First-principles data

Within dielectric-dependent PBE0, the interface between a-Be0.9Mg0.1O and 4H-SiC (remark: a learned potential made the glass) is found to have a theoretical band-gap energy of the gate insulator of 7.917 eV.
a film of CuAu (101) on rock salt-structured KBr (110) was studied in r²SCAN+rVV10 with HSE06 band edges, where its barrier height Φ_Bn equals 2.52 eV.
the tetragonal NbPd3 (001)/tetragonal Cu2CdGeSe4 (001) interface was studied in r²SCAN+rVV10 with HSE06 band edges (remark: this method failed a lab check: a barrier's change between two metals on one substrate), where its barrier height Φ_Bn equals 0.44 eV and its barrier height Φ_Bp equals 0.39 eV.
Within r²SCAN with HSE06 band edges, the Ti2AlC–InGaAs2 (110) interface (remark: this method failed a lab check: a barrier's change between two contacts on one III–V crystal; this method failed a lab check: a barrier's change between two nitrides or other such compounds on Si or Ge) is found to have a barrier height Φ_Bn of -0.13 eV and a barrier height Φ_Bp of 0.65 eV.